First-principles data

compound; space group; method; remark; result
w-boron nitride; -; r2SCAN+rVV10; -; "absolute VBM offset between spin channels 0.00 eV; energy separation between the highest and second-highest valence bands at the VBM k-point 0.00 eV"
Pb15Zr16O45(TeO3); #1; a calculation of effective masses (r2SCAN on HSE06's structure, without spin-orbit coupling); -; absolute VBM offset between spin channels 0.00 eV
LiGaGe2N4; I-4; a calculation of effective masses (r2SCAN on HSE06's structure, without spin-orbit coupling); -; absolute VBM offset between spin channels 0.00 eV
SrCrF4; #140; r2SCAN+rVV10; or more; absolute VBM offset between spin channels 3 eV
BaBAsO5; P3121; a calculation of effective masses (r2SCAN on HSE06's structure, without spin-orbit coupling); -; absolute VBM offset between spin channels 0.00 eV
Ga3AlN4; #36; a calculation of effective masses (r2SCAN on HSE06's structure, without spin-orbit coupling); -; absolute VBM offset between spin channels 0.00 eV